{"formula": "threefold-coordinated Si atom with one dangling bond and three Si neighbours, near the interface between HfO2 and Si(001)", "case": "0.6 Å into the Si from interface 1, the upper (001) face of Si against HfO2, total charge 0, reaction: Si• + H2O → Si-OH + H", "xc": "HSE", "remark": "one path at one site in one model; the released atom ends up bonded, not free; an end point may not be fully relaxed; more than one step, with one saddle converged; not checked against measurements", "energy of the transition state relative to the neutral dangling bond alone and H2O in the gas [eV]": 1.50}